{"formula": "monoclinic HfO₂", "case": "interstitial Au atom (Auᵢ), net spin 1 μB at charge 0 and 0 μB at charge -1", "xc": "r2SCAN", "remark": "one charge is never the lowest (negative U); one vibration describes it poorly; such barriers missed their lab check, and real ones can be far lower", "classical capture barrier from the configuration-coordinate curves (electron capture at charge 0) [eV]": 0.33, "Marcus capture barrier (electron capture at charge 0) [eV]": 0.06}